Crystal	Symmetry	System	Method	Remark	Result
tetragonal Ba2InGa3Ge4	P-4m2, #115	-	r²SCAN	-	average DOS within approximately ±0.4 eV of the Fermi level 0.299 states/eV per atom
trigonal VSnGe	P3212, #153	-	BLYP	doubtful: it includes the strain energy of another functional's geometry	formation energy from the elements 0.3 eV/atom
orthorhombic In3P2As(1 0 0)	Pmn21, #31	10.5 Å thick layer	rVV10	doubtful: it includes the strain energy of another functional's geometry	specific surface energy 0.7 J m⁻²
tetragonal Nb4W5(1 0 0)	I4/mmm, #139	9.6 Å thick layer	HSE06	doubtful: it includes the strain energy of another functional's geometry	specific surface energy 3.9 J m⁻²
tetragonal ThAu2Si2(1 0 0)	I4/mmm, #139	6.5 Å thick layer	MS0	doubtful: it includes the strain energy of another functional's geometry	specific surface energy 1.3 J m⁻²
trigonal Mg2CdZnSe4	P3m1, #156	-	mBEEF	-	electron effective mass 0.18 mₑ
CsNa2Li3Bi2	P3m1	-	GGA-PBEsol	-	elastic constant C44 1.01 GPa; Γ-point frequency of the computational cell's topmost phonon branch 381.3 1/cm; E_mix (ref. CsNa5Bi2 and CsLi5Bi2, both P3m1) 31.00 meV/atom; polycrystalline Poisson's ratio ν (Hill average) 0.353
Y4SbBi3	P2/c	Te substituting for Bi (site 3 of 3), 16.7% Te	MN15-L	-	average DOS within approximately ±0.4 eV of the Fermi level 0.218 states/eV per atom